Simulation summary

Formula  Space group  Case  Method  Surface energy [J/m^2]
CoCu3  No. 221  (111) surface plane, film thickness 8.2 Å  MEAM (force field)  1.3